Calculated properties

1. Nd-Cd-Tl compound NdCdTl [P6₃/mmc]: r²SCAN DOS at E_F 0.50 per eV per atom
2. Ca-Pd-In compound CaPd₄In [F4̄3m]: r²SCAN DOS at E_F 0.44 per eV per atom
3. cesium molybdenum telluride CsMo₃Te₃ [P6₃/m]: r2SCAN+rVV10 DOS at E_F 0.12 per eV per atom
4. Sc-Cu-Zn compound ScCu₅Zn₂ [P4/mmm]: r²SCAN DOS at E_F 0.42 per eV per atom
5. Hf-Ni-Rh compound Hf₂Ni₃Rh₃ [Pmmm]: r²SCAN DOS at E_F 0.42 per eV per atom
6. InBi [F-43m]: r2SCAN+rVV10 DOS at E_F 0.022 per eV per atom
7. Pd-Zn-Al compound Pd₄Zn₅Al [C2/m]: r²SCAN DOS at E_F 0.28 per eV per atom
8. Ti-V-Cr compound TiV₁₄Cr [Cmmm]: r²SCAN DOS at E_F 1.38 per eV per atom
9. Nb-Co-Rh-Ir compound NbCoRhIr [Pmmm]: r²SCAN DOS at E_F 0.52 per eV per atom
10. Zr2Ir3In2 [R-3m]: r²SCAN DOS at E_F 0.27 per eV per atom
11. Sc-Ir-Bi compound ScIrBi [F4̄3m]: r²SCAN DOS at E_F 0.80 per eV per atom
12. bismuth zinc fluoride BiZnF₆ [P3̄1c]: r²SCAN DOS at E_F 0.36 per eV per atom
13. YPtAl4Ge2 [R-3m]: r²SCAN DOS at E_F 0.18 per eV per atom
14. zirconium cobalt copper germanide Zr₂CoCuGe₂ [P3m1]: r²SCAN DOS at E_F 0.11 per eV per atom
15. Sc3Ni8Sn [R3m]: r²SCAN DOS at E_F 0.82 per eV per atom
16. Sc-Mg-Ir-Ga compound Sc₄MgIr₂Ga [R3̄m]: r²SCAN DOS at E_F 0.53 per eV per atom